Computed values

a mean-field microkinetic model on optB88-vdW//rev-vdW-DF2 (worse than guessing on published processes) run on thermal ALD of HfSi on Si-terminated HfSi(210) (axes b < c < a) from Hf(CH3O)(MeCp)2(CH3), then Si3H8, doses: 10 Pa for 2 s then 100 Pa for 10 s, with 5 s purges (remark: this model missed its lab check; the model has no sink for the precursor's carbon, so any that stays limits growth; no growth of HfSi, with solid SiC favoured; that may be false, as this functional puts deposition too far uphill) finished: net Hf loading per cycle at T = 200 °C = 0.00 atoms/nm², net Si loading per cycle at T = 200 °C = 0.00 atoms/nm², net Hf loading per cycle at T = 300 °C = 0.00 atoms/nm², net Si loading per cycle at T = 300 °C = 0.00 atoms/nm², net Hf loading per cycle at T = 400 °C = 0.00 atoms/nm², net Si loading per cycle at T = 400 °C = 0.00 atoms/nm²